| Compound | Symmetry | System | Theory | Result |
|---|---|---|---|---|
| CaAg2Si2 | I4/mmm | +2.4% biaxial strain in the (100) plane, other dimensions held | r2SCAN+rVV10 | density of electronic states g(E) within roughly 0.2 eV on either side of the Fermi level 0.281 states/eV per atom; strain energy per atom 13.87 meV per atom; average in-plane stress (tensile positive) 4.580 GPa |
| CrAsS2 | C2/m | - | HSE12s | density of electronic states g(E) within roughly 0.4 eV on either side of the Fermi level 0.158 states/eV per atom; maximum local spin moment 2.953 μB |
| PbGeAs2 | I-42d | - | PBEsol | optical reflectivity at a wavelength of 589 nm 62.24 %; n at 589 nm 3.652; extinction coefficient at 589 nm 4.129; n at 193 nm 0.799; extinction coefficient at 193 nm 2.224 |
| Hf6GaAl | P-6m2 | - | r2SCAN | mean atomic volume 20.0 Å^3/atom |
| Ru3IrNiAl5 | P4mm | - | r2SCAN+rVV10 | density of electronic states g(E) within roughly 0.2 eV on either side of the Fermi level 0.464 states/eV per atom |
| Hg7Se5Te2 | R3m | +1.5% biaxial strain in the (0001) plane | PBEsol | mean atomic volume 31.1 Å^3/atom |
| Cr3Ge | Fm-3m | - | HSE06 | density of electronic states g(E) within roughly 0.2 eV on either side of the Fermi level 0.418 states/eV per atom; spin polarization near the Fermi level -98.50 %; maximum local spin moment 3.171 μB |
| Mo2P3 | C2/m | - | HSE06 | mean atomic volume 15.2 Å^3/atom |